First-principles data

| formula | case | functional | remark | mean nearest-neighbor distance of N [Å] | displacement of N from the lattice site [Å] | magnetic moment per dopant [μB] | mean nearest-neighbor distance of the replaced atom in the undoped host [Å] | mean linear lattice strain if the cell were freed [%] | lattice strain along c if the cell were freed [%] |
|---|---|---|---|---|---|---|---|---|---|
| γ-InSe (R3m) doped with N on 6.25% of the Se sites (1.1×10²¹ cm⁻³) | bulk layered crystal, periodic array of neutral dopants, site beside 3 In (in its layer's upper half, along z), at the undoped r2SCAN+rVV10 lattice, site symmetry 3m | r2SCAN+rVV10 | not checked against measurements; another form is close in energy, and other methods may prefer it | 2.173 | 0.64 | 0.98 | 2.645 | -0.772 | -0.791 |